First-principles data

Crystal	Space group	Case	Functional	Remark	Result	lab value
(010) RhInCa2O6 surface	P21/c, no. 14	terminated by O over O and Ca, from the bulk band edges	r2SCAN	-	electron affinity (EA) 5.6 eV	-
Mg2NiRh5B2	P4/mbm	(210) surface, ending in Mg over NiRh (out of NiRh3) and Mg	r2SCAN	-	work function φ 4.3 eV	-
TlI	Cmcm	(010) surface, ending in Tl over I, from the bulk band edges	r2SCAN+rVV10	-	electron affinity (EA) 2.9 eV	TlI (Cmcm): electron affinity 3 eV (p-type)
(100) SrKPS4 surface	Pnma, no. 62	terminated by K over S, from the bulk band edges	HSE06	-	VBM depth below vacuum 5.0 eV	-
HgCu2GeSeS3	Cm, no. 8	mercury-site vacancy, Δμ at the growth limit of lowest defect ΔHf	r2SCAN with HSE06 band edges	-	defect formation energy of the 0 charge state for EF at the valence band edge 1.81 eV; defect formation energy of the -1 charge state for EF at the valence band edge 1.95 eV; defect formation energy of the -2 charge state for EF at the valence band edge 2.12 eV	-
BiAc2Rb3S6	C2/m, no. 12	lead on the bismuth site, Δμ at the growth limit of lowest defect ΔHf	r2SCAN+rVV10 with HSE06 band edges	-	formation energy with the Fermi level at midgap -0.40 eV	-
(01-12) manganese hexafluorosilicate surface	R-3, no. 148	terminated by F over 2 F	r2SCAN+U	-	surface energy per unit area 0.4 J m⁻²	-
Ge4Se3S	P-1	F on S's site	r2SCAN+rVV10 with HSE06 band edges	-	ε(+/−) − Ev 0.97 eV; Ec − ε(+/−) 0.48 eV	-
Ti2VIr	Ama2	(100) surface, ending in half a plane of Ti over TiVIr	r2SCAN	-	isotropic surface stress f (tensile positive) 1.8 N/m	-
Li4P2S6	P-3m1	Cl on S's site, site 6i at 0.23 0.77 0.24	HSE06	-	ε(+/0) − Ev 1.88 eV; Ec − ε(+/0) 1.85 eV; ε(0/−) − Ev 1.90 eV; Ec − ε(0/−) 1.83 eV	-
La2SiO4I2	P-1, no. 2	-	HSE06	-	theoretical bandgap in the monolayer limit 4.66 eV	-
Sr2Zr3O8	C2/m	Pr on Sr's site, in the growth that favours it most	r2SCAN with HSE06 band edges	further charges may be stable	defect formation energy of the +1 charge state for EF at the valence band edge -4.69 eV; defect formation energy of the 0 charge state for EF at the valence band edge 0.17 eV	-